Bi2Se2Te(100) surface (Immm, no. 71), 10.6 Å film | DFT (r2SCAN) | valence band maximum below the vacuum level 5.19 eV
BaSr2Ga2Al3 (P63/mmc), Tl substituting for Ga, 1 in 8 | BEEF-vdW | density of states N(E) averaged over approximately EF ± 0.4 eV 0.443 states/eV per atom
Ti4VC2N3 (R3m, no. 160), substitutional S impurity at the N site (S_N) (site 3 of 3), 1 in 12 | DFT-LDA | density of states N(E) averaged over approximately EF ± 0.4 eV 0.388 states/eV per atom
Ir7Zn (Fm-3m, no. 225) | DFT (PBEsol) (remark: doubtful) | density of states N(E) averaged over approximately EF ± 0.4 eV 0.799 states/eV per atom